Calculated properties

We ran HSE06//r²SCAN+rVV10 on a rearranged hydroxyl-terminated (OH) hexagonal La$_{2}$O$_{3}$(0001) slab after HCl adsorption at 6.7 molecules nm⁻² (1.20 nm² cell) (remark: a rebuilt layer, which a real surface needn't reach) and found that its highest occupied level of the slab's upper half (relative to vacuum) is -7.44 eV and its lowest unoccupied level of the slab's upper half (relative to vacuum) is -1.89 eV.
We ran r²SCAN+rVV10 on hydroxylated α-Al$_{2}$O$_{3}$(0001) (15.3 μ-OH nm⁻²) after F-for-OH substitution at 10.2 nm⁻² (1.37 nm² cell) and found that its highest occupied level of the slab's upper half (relative to vacuum) is -8.27 eV and its lowest unoccupied level of the slab's upper half (relative to vacuum) is -0.86 eV.
We ran r²SCAN+rVV10 on initially bare AlN(10-10), after adsorbing 8.6 H per nm² (0.93 nm² cell) and found that its highest occupied level of the slab's upper half (relative to vacuum) is -6.79 eV and its lowest unoccupied level of the slab's upper half (relative to vacuum) is -2.43 eV.
When a rearranged form of amorphous HfO2 with F (1.20 nm² cell) is calculated with r²SCAN+rVV10 (remark: one patch of a glass that a learned potential made), the highest occupied level of the slab's upper half (relative to vacuum) is -7.68 eV and the lowest unoccupied level of the slab's upper half (relative to vacuum) is -3.21 eV.
When hydroxylated wurtzite ZnO(0001) (5.6 bridging OH/nm²) with 0.9 OH/nm² exchanged for Br (1.08 nm² cell) is calculated with r²SCAN+rVV10 (remark: a rebuilt layer, which a real surface needn't reach; the polar slab has an unscreened field), the highest occupied level of the slab's upper half (relative to vacuum) is -5.04 eV and the lowest unoccupied level of the slab's upper half (relative to vacuum) is -3.42 eV.
When Si$_{0.5}$Ge$_{0.5}$(100)-(2×1) with one H per dimer atom, after I substitution of 0.8 H per nm² (1.23 nm² cell) is calculated with r²SCAN+rVV10 (remark: one random arrangement of the alloy; this method missed its lab check on level shifts), the highest occupied level of the slab's upper half (relative to vacuum) is -5.33 eV and the lowest unoccupied level of the slab's upper half (relative to vacuum) is -3.88 eV.
When 4H-SiC(0001), with one H on each top Si atom, after adsorbing 4.1 H per nm² (0.98 nm² cell) is calculated with r²SCAN+rVV10 (remark: a rebuilt layer, which a real surface needn't reach; on the hexagonally stacked one of this polytype's two terraces; this method missed its lab check on level shifts), the highest occupied level of the slab's upper half (relative to vacuum) is -5.84 eV and the lowest unoccupied level of the slab's upper half (relative to vacuum) is -2.86 eV.
When a reorganized amorphous Si$_{3}$N$_{4}$ surface with NH$_{2}$ and NH terminations after displacement of 3.4 NH$_{2}$ nm⁻² by Cl (1.16 nm² cell) is calculated with HSE06//r²SCAN+rVV10 (remark: a rebuilt layer, which a real surface needn't reach; one patch of a glass that a learned potential made), the highest occupied level of the slab's upper half (relative to vacuum) is -6.99 eV and the lowest unoccupied level of the slab's upper half (relative to vacuum) is -1.67 eV.
When bare InP(110) following fluorine adsorption, 16.3 × 10¹⁴ cm⁻² F added (1.47 nm² cell) is calculated with r²SCAN+rVV10 (remark: a rebuilt layer, which a real surface needn't reach; this method missed its lab check on level shifts), the highest occupied level of the slab's upper half (relative to vacuum) is -6.29 eV and the lowest unoccupied level of the slab's upper half (relative to vacuum) is -4.45 eV.
We ran HSE06//r²SCAN+rVV10 on a rearranged form of amorphous InGaZnO4 with OH, after replacing 5.2 OH per nm² by F (1.16 nm² cell) (remark: one patch of a glass that a learned potential made) and found that its highest occupied level of the slab's upper half (relative to vacuum) is -8.83 eV and its lowest unoccupied level of the slab's upper half (relative to vacuum) is -5.34 eV.
We ran HSE06//r²SCAN+rVV10 on hydroxylated β-Ga2O3(010), with 5.8 terminal OH and 5.8 bridging OH per nm², after replacing 11.6 OH per nm² by F (1.37 nm² cell) (remark: a rebuilt layer, which a real surface needn't reach) and found that its highest occupied level of the slab's upper half (relative to vacuum) is -10.49 eV and its lowest unoccupied level of the slab's upper half (relative to vacuum) is -5.83 eV.
When initially bare anatase TiO2(101), after replacing 0.9 O per nm² by S (1.16 nm² cell) is calculated with HSE06//r²SCAN+rVV10, the highest occupied level of the slab's upper half (relative to vacuum) is -7.32 eV and the lowest unoccupied level of the slab's upper half (relative to vacuum) is -4.76 eV.
We ran HSE06//r²SCAN+rVV10 on free-OH-terminated a-SiO$_{2}$ with 0.7 HF/nm² adsorbed (rearranged structure) (1.45 nm² cell) (remark: a rebuilt layer, which a real surface needn't reach; one patch of a glass that a learned potential made) and found that its highest occupied level of the slab's upper half (relative to vacuum) is -9.63 eV and its lowest unoccupied level of the slab's upper half (relative to vacuum) is -2.15 eV.
When initially clean monoclinic ZrO$_{2}$($\bar{1}$11) with 10.5 HBr per nm² adsorbed (1.33 nm² cell) is calculated with HSE06//r²SCAN+rVV10 (remark: a rebuilt layer, which a real surface needn't reach), the highest occupied level of the slab's upper half (relative to vacuum) is -8.10 eV and the lowest unoccupied level of the slab's upper half (relative to vacuum) is -4.43 eV.
We ran HSE06//r²SCAN+rVV10 on the HF/α-MoO$_{3}$(010) adsorption system (0.8 molecules nm⁻², initially clean surface) (1.29 nm² cell) (remark: the slab may be too thin) and found that its highest occupied level of the slab's upper half (relative to vacuum) is -9.60 eV and its lowest unoccupied level of the slab's upper half (relative to vacuum) is -6.32 eV.
We ran r²SCAN+rVV10 on GaN(0001) having three Ga–OH and one Ga–H$_{2}$O per four top-layer Ga atoms, with 1.0 Ga–OH per nm² then converted to Ga–Br (1.05 nm² cell) (remark: the polar slab has an unscreened field; the starting surface has a lower form) and found that its highest occupied level of the slab's upper half (relative to vacuum) is -6.66 eV and its lowest unoccupied level of the slab's upper half (relative to vacuum) is -3.17 eV.
When initially bare Ge(100), with buckled dimers (p(2×2)), after adsorbing 12.5 N per nm² (1.28 nm² cell) is calculated with r²SCAN+rVV10 (remark: a rebuilt layer, which a real surface needn't reach; this method missed its lab check on level shifts), the highest occupied level of the slab's upper half (relative to vacuum) is -5.23 eV and the lowest unoccupied level of the slab's upper half (relative to vacuum) is -3.94 eV.
When MgO(100) from a bare start, with 8.5 O per nm² substituted, each by 2 F (1.41 nm² cell) is calculated with r²SCAN+rVV10 (remark: a rebuilt layer, which a real surface needn't reach), the highest occupied level of the slab's upper half (relative to vacuum) is -7.44 eV and the lowest unoccupied level of the slab's upper half (relative to vacuum) is -1.34 eV.
When partially F-substituted Si(111):H (one H per top Si atom, 0.9 H nm⁻² exchanged for F) (1.15 nm² cell) is calculated with r²SCAN+rVV10 (remark: this method missed its lab check on level shifts), the highest occupied level of the slab's upper half (relative to vacuum) is -5.12 eV and the lowest unoccupied level of the slab's upper half (relative to vacuum) is -3.83 eV.
When initially bare bixbyite Y2O3(111), after replacing 6.2 O per nm² by 2 Cl each (1.94 nm² cell) is calculated with r²SCAN+rVV10 (remark: a rebuilt layer, which a real surface needn't reach), the highest occupied level of the slab's upper half (relative to vacuum) is -8.26 eV and the lowest unoccupied level of the slab's upper half (relative to vacuum) is -3.84 eV.
When (111)-oriented bixbyite In$_{2}$O$_{3}$ with 5.1 oxygen atoms per nm² of its clean surface exchanged for fluorine at 2 F per O (1.78 nm² cell) is calculated with r²SCAN+rVV10 (remark: a rebuilt layer, which a real surface needn't reach), the highest occupied level of the slab's upper half (relative to vacuum) is -7.70 eV and the lowest unoccupied level of the slab's upper half (relative to vacuum) is -5.68 eV.
We ran HSE06//r²SCAN+rVV10 on fluorinated rutile SnO$_{2}$(110) with 4.7 terminal F/nm² and 4.7 bridging F/nm², plus 3.1 adsorbed HF/nm² (1.29 nm² cell) (remark: a rebuilt layer, which a real surface needn't reach; sensitive to the slab's thickness) and found that its highest occupied level of the slab's upper half (relative to vacuum) is -10.65 eV and its lowest unoccupied level of the slab's upper half (relative to vacuum) is -7.56 eV.